Calculations on Tb2Au2In in P4/mbm with r2SCAN yield a ħω_ph at 50% of cumulative ρ(77 K) of 6.3 meV.